## N vacancy with 2 H atoms added near the interface between Si₃N₄ and the polar faces of GaN, 6.0 Å into the GaN from its (0001̄) nitrogen-face interface with Si₃N₄ (interface 2)
DFT-r2SCAN results
remark: one site in one model; its depth differs with its charge; this method missed its lab check
N-H bond length (charge state +3): 1.016 Å
harmonic N-H stretch wavenumber (charge state +3): 3501 cm-1
anharmonic N-H stretch wavenumber (charge state +3): 3360 cm-1
harmonic N-D stretch wavenumber (charge state +3): 2558 cm-1
anharmonic N-D stretch wavenumber (charge state +3): 2482 cm-1

## an N dangling bond (backed by two Si) with added H near the interface of Si3N4 on the polar faces of Al0.25Ga0.75N, 3.4 Å into the amorphous Si3N4 from interface 2, the N face, (000-1), of Al0.25Ga0.75N against Si3N4
DFT-r2SCAN results
remark: one site in one model; this method missed its lab check
N-H bond length (charge state 0): 1.028 Å
harmonic N-H stretch wavenumber (charge state 0): 3165 cm-1
anharmonic N-H stretch wavenumber (charge state 0): 2905 cm-1
harmonic N-D stretch wavenumber (charge state 0): 2313 cm-1
anharmonic N-D stretch wavenumber (charge state 0): 2175 cm-1